Calculated properties

C at the Ir(111)/β-Si3N4(0001) coincidence interface, Γ = 1/1.60 atoms/nm², 25:3 interface supercell, twisted by 30°, Si3N4 lattice strained 3.2% and 3.2% by r2SCAN meta-GGA (remark: not checked against measurements; an idealized interface, with no sites tried inside the Si3N4; may include a gain of the host's own) → segregation energy from an interstitial site in bulk Ir (negative if bound) (most stable site) -3.09 eV
B at the Ir(111)/TaN(0001) coincidence interface with N-terminated WC-type TaN, lowest-energy interstitial position, area per solute 1.02 nm², commensurate at 16:13 surface cells, twist angle of 13.9°, in-plane strains of 2.7% and 2.7% in TaN by r2SCAN meta-GGA (remark: not checked against measurements; an idealized interface, with no sites tried inside the TaN) → segregation energy from an interstitial site in bulk Ir (negative if bound) -1.35 eV